First-principles data

hexagonal LaRhP [P6_3/mmc, #194], (11-20) face, 4.1 Å film by PET-OMat-S (machine-learned potential) → surface energy 1.2 J m⁻²
tetragonal MgAg2GeS4 [I-4, #82], (100) face, 14.1 Å film by PET-OMat-S (machine-learned potential) → surface energy 0.5 J m⁻²
orthorhombic ZrSSe [Pnma, #62] by r²SCAN → a 9.829 angstrom, cell parameter along the b axis 3.934 angstrom, c 6.800 angstrom
YSc2O4 [Cmcm], neutral Sc-on-Y antisite, 42-atom cell, from the pure elements by r²SCAN+D3(BJ)-ATM (remark: doubtful: it includes the strain energy of another functional's geometry) → defect formation energy 0.3 eV
rhombohedral ordered Cd0.5Zn0.5S0.75Te0.25 [R3m, #160] by r²SCAN → formation energy -0.7 eV per atom
monoclinic Hf2ZrSn2S10 [Cm, #8], atomically thin sheet, 1 layer by r²SCAN+D3(BJ) → electron affinity 5.7 eV
cubic FePd7 [Fm-3m, #225], nickel-for-iron substitution, 1 in 4 by GGA-PBEsol → substitution energy 0.4 eV
YIr3 [C2/m], (100) surface, 8.6 Å film by vdW-DF-cx → WF 4.0 eV
monoclinic ordered AlP0.6As0.4 [Cm, #8], (010) face, 3.9 Å film by WC → electron affinity 3.6 eV
tetragonal Ni2CuIn [I4/mmm, #139], (100) face, 7.7 Å film by MS1 → WF 4.5 eV
rhombohedral ZnPbF6 [R-3, #148], (10-10) face, 7.6 Å film by LDA → ionisation energy 8.6 eV
TaCo2NiSi5, (11-20) film, about 8 Å thick (on the ordered crystal's own axes), with Pt for the outermost Co by HSE (remark: doubtful: this k-mesh is coarse for a metal) → WF 4.7 eV
hexagonal BaAu3Ga2 [P6/mmm, #191], neutral barium vacancy, 36-atom cell, from the pure elements by r²SCAN → defect formation energy 2.1 eV
Mo2VSe2Te4 [P3m1], neutral Se vacancy (site 2 of 2), 36-atom cell by HSE (remark: doubtful: the moment doesn't fit the electron count, so bands are partly filled on this k-mesh) → cell spin magnetic moment 6.5 μB, largest single-site spin moment (m_max) 1.803 μB, theoretical ε(lowest unoccupied) − ε(highest occupied) 0.000 eV
monoclinic Ge2Si3C3 [Pm, #6], gallium-for-germanium substitution (site 2 of 2), 1 in 8 by GGA-PBEsol → DOS within ~0.4 eV of EF 0.125 states/eV per atom
orthorhombic HfSiC2 [Pmc2_1, #26] by GGA-PBEsol → V/N 13 Å3/atom
CaZnSi2N4 [I-4] by LDA → formation energy -1.5 eV per atom
tetragonal TiMn2Ga5 [I4/mmm, #139], (100) face, 9.5 Å film by GGA-PBEsol → surface energy 1.6 J m⁻²
tetragonal TiTaIr2 [P4/mmm, #123], (110) face, 8.2 Å film by HISS → theoretical bandgap energy 0.0 eV
tetragonal ordered Ta0.5Nb0.5B [P4/mmm, #123] by PBEsol+DMFT → max. long-lived d moment (PM state) 0.043 μB, largest instantaneous d-electron local moment 1.636 μB, quasiparticle mass renormalization 1.024
tetragonal RhCu2Al3 [P4/mmm, #123], (110) face, 10.7 Å film by HSE → theoretical bandgap energy 0.0 eV
ScPtIn2 [C2/m], neutral O interstitial, 32-atom cell, from the pure elements by HSE (remark: doubtful: it includes the strain energy of another functional's geometry) → defect formation energy -2.2 eV
hexagonal FeCoSi [P-62m, #189], (10-10) face, 5.1 Å film by GGA-PBEsol → magnetic moment per atom 1.0 Bohr magnetons per atom
tetragonal CoAu2Zn5 [I4/mmm, #139], (100) face, 7.9 Å film by GGA-PBEsol → WF 4.5 eV